{"formula": "TaCo2Al", "sg": "Fm-3m", "case": "-0.75% biaxial strain in the (001) plane", "xc": "SevenNet-0 (machine-learned potential)", "remark": "without LO-TO splitting", "highest zone-center phonon [cm⁻¹]": 230}
{"formula": "hafnium zirconium nitride Hf3ZrN4", "sg": "P4/mmm, No. 123", "xc": "MACE-MPA-0 (machine-learned potential)", "remark": "without LO-TO splitting", "highest zone-center phonon [cm⁻¹]": 464}
{"formula": "niobium osmium arsenide NbOsAs", "sg": "F-43m, No. 216", "xc": "r2SCAN meta-GGA", "remark": "without LO-TO splitting", "highest zone-center phonon [cm⁻¹]": 217}
{"formula": "HfFeIrIn intermetallic", "sg": "F-43m, No. 216", "case": "+2.4% (110) biaxial strain", "xc": "GGA-PBEsol", "remark": "without LO-TO splitting", "highest zone-center phonon [cm⁻¹]": 216}
{"formula": "Cl2 La2 O1 S3 Sr2", "sg": "Pm, No. 6", "xc": "MACE-MPA-0 (machine-learned potential)", "remark": "without LO-TO splitting", "highest zone-center phonon [cm⁻¹]": 415}
{"formula": "AuCu2AsTe4", "sg": "I-42m", "xc": "GGA-PBEsol", "remark": "without LO-TO splitting", "highest zone-center phonon [cm⁻¹]": 192}
{"formula": "Ba1 Br5 Sb1 Sr3", "sg": "Imm2, No. 44", "case": "-0.8% (010) biaxial strain", "xc": "GGA-PBEsol", "remark": "without LO-TO splitting", "highest zone-center phonon [cm⁻¹]": 154}
{"formula": "O6 Pb1 Ru1 Te1", "sg": "P312, No. 149", "case": "at 2.5 GPa", "xc": "GGA-PBEsol", "remark": "without LO-TO splitting", "highest zone-center phonon [cm⁻¹]": 640}
{"formula": "Ta5MoN6", "sg": "P-6", "xc": "PET-OMAD-S (machine-learned potential)", "remark": "without LO-TO splitting", "highest zone-center phonon [cm⁻¹]": 697}
{"formula": "La3YBi4 intermetallic", "sg": "Cmmm, No. 65", "case": "shear strain of +4.5% between the [100] and [001] directions", "xc": "r2SCAN meta-GGA", "remark": "without LO-TO splitting", "highest zone-center phonon [cm⁻¹]": 152}
{"formula": "Al1 Cl2 O2 Sc1", "sg": "Pmm2, No. 25", "xc": "HSE06+D3", "remark": "without LO-TO splitting", "highest zone-center phonon [cm⁻¹]": 702}
{"formula": "LiLu2RuO6", "sg": "P21/c", "xc": "SevenNet-l3i5 (machine-learned potential)", "remark": "without LO-TO splitting", "highest zone-center phonon [cm⁻¹]": 657}